Computed values

With GGA-PBEsol, we obtain for cubic GeSi7 [P-43m, No. 215] (-2.25% biaxial strain parallel to (001)) (remark: without LO-TO splitting) an ω_max(Γ) of 515 cm-1.
With rev-vdW-DF2, we obtain for hexagonal WMoTe4 [P-6m2, No. 187] (+3% biaxial strain parallel to (0001)) a strain perpendicular to the (0001) plane of -1.537 %.
Calculations on hexagonal TaWS4 [P-6m2, No. 187] with PBE+D3(BJ) yield a ΔHf of -1.04 eV per atom.
Calculations on CoIr3 [Pmmm] (on the lattice of CoCu3) with GGA-PBEsol yield an electronic density of states near the Fermi level (within about 0.2 eV) of 1.006 states/eV per atom.
Calculations on RbBiO3 [Pm-3m] (-1.6% uniaxial strain along [110]) with GGA-PBEsol yield an electronic density of states near the Fermi level (within about 0.2 eV) of 0.418 states/eV per atom, a strain energy of 2.020 meV per atom and a uniaxial stress σ (positive in tension) of -2.560 GPa.
Calculations on cubic BaSrTi2O6 [Fm-3m, No. 225] (uniaxially strained by -4.5% along [111]) with BLYP yield a directional harmonic mean hole mass ⟨1/mh*⟩⁻¹ of 1.190 m0.
Calculations on orthorhombic TaVO5 [Cmcm, No. 63] with GGA-PBE yield a calculated direct band gap of 0.928 eV.
With r²SCAN+rVV10, we obtain for Si3Ge3N8 [Cc] a directional harmonic mean hole mass ⟨1/mh*⟩⁻¹ of 1.466 m0.
Calculations on LiMn2InTe4 [I-42m] with GGA-PBE yield a calculated bandgap of 1.12 eV.
Calculations on hexagonal Pt8Ge3Si [P-6m2, No. 187] with r²SCAN yield a ΔHf of -0.29 eV per atom.
With r²SCAN, we obtain for hexagonal HfRhGe [P-62m, No. 189] a V/N of 16.3 A^3/atom.
Calculations on hexagonal WMoN2 [P6_3/mmc, No. 194] with PET-OMat-S (machine-learned potential) (remark: without LO-TO splitting) yield an ω_max(Γ) of 572 cm-1.
Calculations on orthorhombic AlBN2 [Pmma, No. 51] with PET-OMAD-S (machine-learned potential) (remark: doubtful: it includes the strain energy of another functional's geometry) yield a ΔHf of -0.86 eV per atom.
Calculations on monoclinic PtRuNi2Si4 [Pm, No. 6] with MACE-MPA-0 (machine-learned potential) (remark: without LO-TO splitting) yield an ω_max(Γ) of 372 cm-1.
Calculations on a sheet of NbO2 with r²SCAN yield an electronic density of states near the Fermi level (within about 0.2 eV) of 0.742 states/eV per atom.
With optB88-vdW, we obtain for trigonal BeZnS2 [P3m1, No. 156] an elastic modulus C13 of 37.70 GPa, an elastic modulus C33 of 180.6 GPa and an elastic modulus C44 of 30.70 GPa.
With GGA-PBEsol, we obtain for orthorhombic InGaSeTe [Pbcm, No. 57] a V/N of 26.3 A^3/atom.
With PET-OMat-S (machine-learned potential), we obtain for tetragonal ZrHfO4 [P-4m2, No. 115] (+1% biaxial strain parallel to (001)) a V/N of 11.6 A^3/atom.
Calculations on rhombohedral Sr3Mn2O8 [R-3m, No. 166] with GGA-PBEsol yield a ΔHf of -2.39 eV per atom.
With GGA-PBEsol, we obtain for monoclinic SnCO4 [C2, No. 5] (at p = 7.5 GPa) a V/N of 9.8 A^3/atom.
With rSCAN, we obtain for cubic PtNiSi [F-43m, No. 216] (at p = 5 GPa) an electronic density of states near the Fermi level (within about 0.2 eV) of 0.551 states/eV per atom and a Fermi-surface average of vF of 7.349 10⁵ m/s.
With GGA-PBE, we obtain for monoclinic Ni5S8 [C2/m, No. 12] (-2% biaxial strain parallel to (001)) an electronic density of states near the Fermi level (within about 0.4 eV) of 0.575 states/eV per atom, a strain energy of 5.363 meV per atom and a half-trace of the in-plane stress tensor (compression negative) of -2.622 GPa.
With GGA-PBEsol, we obtain for hexagonal TaInS2 [P-6m2, No. 187] a ΔHf of -0.95 eV per atom.
Calculations on orthorhombic SiS2 with r²SCAN+D4 yield an effective mass of electrons of 0.90 m0.